Calculated properties

Formula  Symmetry  Case  Theory  Volume [Å³/atom]
In3ScY2N6  C2  +2.4% [001] uniaxial strain  PET-MAD-S 1.6 (machine-learned potential)  13.2